Computed values

glassy InGaZnO4, Zn atom (bonded to 4 O; 3.07 Å from the defect) at an O vacancy holding two H (charge 0; as two H on metals; the missing O was bonded to 2 Ga and 1 Zn; nearest metals Ga at 1.7 Å, Ga at 1.9 Å, Zn at 2.0 Å, Zn at 3.8 Å and In at 3.9 Å) by r²SCAN (remark: such values missed their lab check; a learned potential made the glass; the sign means little, as η is near 1) → quadrupole coupling C_Q of ⁶⁷Zn -24.8 MHz, field-gradient asymmetry η 0.98